First-principles data

formula  symmetry  system  theory  result  measured
Sr2Cu2SSeF2  No. 99  -  SevenNet-l3i5 (machine-learned potential)  atomic volume 17.9 Å^3/atom  -
rock-salt PbSe  No. 225  lead-site calcium, 1 in 16  HSE06  computed widest band gap in the vicinity of the Fermi level 0.838 eV; computed highest occupied to lowest unoccupied eigenvalue gap 0.838 eV  undoped PbSe (cubic, Fm-3m): band gap = 0.27 eV (300 K)